The etch step *RuO + *O → RuO2(g) (the Ru is an adatom, and takes O from the terrace) on Ru(0001) with 4.0 O per nm² on its terrace (1.01 nm² cell) was studied in r2SCAN+rVV10 (remark: not checked against measurements; a structure isn't fully relaxed; its electronic state is in doubt; the open-shell product is less sure), where its ΔE to the separated products equals 4.70 eV, its E_des(product) equals 4.55 eV and its product desorption energy from the most stable adsorption geometry found equals 5.30 eV.
the H-transfer step from adsorbed Mo(CH2CHCH2)4 to the Mo(110) surface, Mo(CH2CHCH2)4* → Mo(CH2CHCH2)3(CH2CHCH)* + H* was studied in rev-vdW-DF2 (remark: this method puts whole depositions too far uphill), where its ΔE_rxn (species adsorbed separately) equals -4.42 eV.
Ni(C2H4)Cl(ads) → NiCl(ads) + C2H4(ads) on mixed-terminated (Al/Ni) NiAl(110) was studied in r2SCAN+rVV10//rev-vdW-DF2 (remark: this method puts whole depositions too far uphill), where its ΔE_rxn (species adsorbed separately) equals 0.73 eV.
Within optB88-vdW//rev-vdW-DF2, dissociation of adsorbed SiH3Cl into adsorbed SiH3 and an adsorbed Cl atom on Si-terminated PtSi(011) (axes b < a < c) (remark: not checked against measurements) is found to have a ΔE_rxn (species adsorbed separately) of -1.31 eV.